{"formula": "MgAu2Ga", "sg": "No. 194", "case": "(10-13)-oriented surface", "xc": "r2SCAN meta-GGA", "WF [eV]": 4.3}